DFT results

* GaZr2MoN5 [P1]: r²SCAN density 6.14 g/cm3, decomposition energy (negative if stable) 65 meV per atom, atomization energy per atom 6.03 eV/atom
* I11Mn2Rb7 [C2/c]: r²SCAN+U+rVV10 (remark: the magnetic order is undecided) magnetic moment 0.00 μB per atom
* CrGa4Ti7 [P63/mmc]: r²SCAN density 5.79 g/cm3, decomposition energy (negative if stable) 52 meV per atom, atomization energy per atom 4.37 eV/atom, total density of states (TDOS) at E_F 0.40 per eV per atom
* O7RuTeTi [P21/c]: r²SCAN+rVV10 largest site-resolved magnetic moment 1.00 μB, E(lowest non-FM order) − E(FM) -10 meV per magnetic atom
* V2Mn3Ga [P-3m1], double counting: fixed, bands: pbesol, kelvin: 600: PBEsol+DMFT at 600 K with a fixed double counting, paramagnetic DMFT bandgap E_g in the PM phase 0.0 eV, mass enhancement m*/m from DFT+DMFT 2.16, DMFT-calculated electronic heat capacity coefficient per f.u. 33.7 mJ/(mol K²), largest long-time local moment (z component, paramagnetic DMFT) 1.29 μB, largest single-axis instantaneous local moment from dynamical mean-field theory 2.39 μB
* FeMn9 [C2/m]: r²SCAN calculated band gap E_g 0.00 eV
* RuSi3W2 [P4mm]: r²SCAN magnetic moment 0.00 μB per atom
* CuGeMn [F-43m]: r²SCAN mean atomic volume 15.7 A^3/atom
* Al3O5H [C2/c]: HSE calculated smallest direct gap 8.04 eV
* TeSe2 [C2]: r²SCAN+rVV10 calculated band gap E_g 0.76 eV
* Ba3Ni3As4 [C2]: r²SCAN formation enthalpy -0.85 eV/atom
* ZrTi3Mn8 [P3m1], (11-22) surface, no spin: GGA-PBEsol surface energy γ 3.12 J/m^2
* Fr2Te [Pnma]: r²SCAN+rVV10 shear modulus of elasticity 3 GPa, elastic modulus 9 GPa
* Pt2O2(SeO3) [Cmcm]: r²SCAN+rVV10 formation enthalpy -0.61 eV/atom
* L12 NiPd3, double counting: fixed, bands: r2scan, kelvin: 600: r²SCAN+DMFT at 600 K with a fixed double counting, paramagnetic DMFT bandgap E_g in the PM phase 0.0 eV, largest long-time local moment (z component, paramagnetic DMFT) 0.72 μB, largest single-axis instantaneous local moment from dynamical mean-field theory 1.04 μB
* Ag2Co(SO4)F3 [P1], (11-1) surface: r²SCAN (remark: may be polar) surface energy γ 0.37 J/m^2
* ZrSnGe [C2/m]: r²SCAN density 7.39 g/cm3, decomposition energy (negative if stable) 69 meV per atom, atomization energy per atom 4.79 eV/atom, total density of states (TDOS) at E_F 0.32 per eV per atom
* HgGaTeI3 [P1]: HSE calculated band gap E_g 1.99 eV
* Hf3P4 [C2/m]: r²SCAN+rVV10 mean atomic volume 18.1 A^3/atom
* La2ScN3 [P3]: r²SCAN formation enthalpy -1.66 eV/atom
* MoNSc2 [P4/nmm]: r²SCAN formation enthalpy -1.08 eV/atom
* AsF8Sc [R-3m]: r²SCAN+rVV10 density 3.82 g/cm3, decomposition energy (negative if stable) 171 meV per atom, atomization energy per atom 4.33 eV/atom
* AsNi3Ti3 [P1], no spin: r²SCAN mean atomic volume 13.5 A^3/atom
* BeNa2O4Si [I-4]: r²SCAN shear modulus of elasticity 56 GPa, elastic modulus 141 GPa